DFT results

Pd3CuAl4 in R3 | DFT-r2SCAN | reflectance dip wavelength: 570 nm | reflectivity at the dip: 44 %
BaPt3GaSi in Cmcm, #63 | DFT-r2SCAN | reflectance dip wavelength: 500 nm | reflectivity at the dip: 38 %
Li2Mg2RuPdSn2 in P-4m2, #115 | DFT-r2SCAN | reflectance dip wavelength: 480 nm | reflectivity at the dip: 31 %
ScTiN2 in P4/mmm, #123 | DFT-r2SCAN | reflectance dip wavelength: 650 nm | reflectivity at the dip: 15 %
Sc3Rh4P4 in Immm, #71 | DFT-r2SCAN | reflectance dip wavelength: 700 nm | reflectivity at the dip: 44 %
ThPuP2 in R-3m, #166 | DFT-r2SCAN | reflectance dip wavelength: 620 nm | reflectivity at the dip: 29 %
Yb2C3 in I-43d | DFT-r2SCAN | reflectance dip wavelength: 740 nm | reflectivity at the dip: 48 %
CdSnSbAs in I212121, #24 | r²SCAN+rVV10 | reflectance dip wavelength: 550 nm | reflectivity at the dip: 36 %
Mg4Pd2AgAu in R-3m, #166 | DFT-r2SCAN | reflectance dip wavelength: 530 nm | reflectivity at the dip: 61 %
YMgAlGe2 in P3m1, #156 | DFT-r2SCAN | reflectance dip wavelength: 550 nm | reflectivity at the dip: 44 %
MgFe2NiC in P4/mmm, #123 | DFT-r2SCAN | reflectance dip wavelength: 500 nm | reflectivity at the dip: 37 %
SrCaBiF2 in I4mm | DFT-r2SCAN | reflectance dip wavelength: 440 nm | reflectivity at the dip: 7 %
ZrV2B2 in I4/mmm, #139 | DFT-r2SCAN | reflectance dip wavelength: 660 nm | reflectivity at the dip: 50 %
Zr2RuIr3Si4 in P-4m2, #115 | DFT-r2SCAN | reflectance dip wavelength: 700 nm | reflectivity at the dip: 40 %
Ir2AuBe3 in P4/mmm, #123 | DFT-r2SCAN | reflectance dip wavelength: 550 nm | reflectivity at the dip: 40 %
Y6Sn2ON in Fm-3m | DFT-r2SCAN | reflectance dip wavelength: 560 nm | reflectivity at the dip: 18 %
Ca6Ga5Al in Cmmm, #65 | DFT-r2SCAN | reflectance dip wavelength: 490 nm | reflectivity at the dip: 47 %
Pt2AsO6 in P42/mnm, #136 | DFT-r2SCAN | reflectance dip wavelength: 510 nm | reflectivity at the dip: 15 %
Ca2Cu4GeSb3 in P-4m2, #115 | DFT-r2SCAN | reflectance dip wavelength: 600 nm | reflectivity at the dip: 39 %
TiCoRhSn in F-43m, #216 | DFT-r2SCAN | reflectance dip wavelength: 500 nm | reflectivity at the dip: 47 %
LaYAl2 in Fm-3m, #225 | DFT-r2SCAN | reflectance dip wavelength: 520 nm | reflectivity at the dip: 59 %
Ni4InSn6 in I-42m, #121 | DFT-r2SCAN | reflectance dip wavelength: 520 nm | reflectivity at the dip: 54 %
Pd2CuAs in Fm-3m, #225 | DFT-r2SCAN | reflectance dip wavelength: 650 nm | reflectivity at the dip: 37 %
YIrCu4 in F-43m | DFT-r2SCAN | reflectance dip wavelength: 620 nm | reflectivity at the dip: 51 %
Ba3Ag3Al8 in Immm | DFT-r2SCAN | reflectance dip wavelength: 700 nm | reflectivity at the dip: 53 %
CaSb2P in P4mm, #99 | r²SCAN+rVV10 | reflectance dip wavelength: 620 nm | reflectivity at the dip: 35 %
TiTeSe in P3m1, #156 | r²SCAN+rVV10 | reflectance dip wavelength: 460 nm | reflectivity at the dip: 32 %
Cs2Hg2SnBr4 in I4/mmm, #139 | r²SCAN+rVV10 | reflectance dip wavelength: 610 nm | reflectivity at the dip: 15 %
YPd6Si4 in P-6m2, #187 | DFT-r2SCAN | reflectance dip wavelength: 570 nm | reflectivity at the dip: 43 %
Cu2SiTe4 in P-42m, #111 | r²SCAN+rVV10 | reflectance dip wavelength: 610 nm | reflectivity at the dip: 17 %
HfZr2Rh in P4/mmm, #123 | DFT-r2SCAN | reflectance dip wavelength: 390 nm | reflectivity at the dip: 43 %
ZrNi4Zn in F-43m, #216 | DFT-r2SCAN | reflectance dip wavelength: 510 nm | reflectivity at the dip: 46 %